First-principles data

Within r²SCAN, SrMo15 [Cmmm] (middle pair) is found to have a shortest Sr–Sr distance of 4.491 angstrom.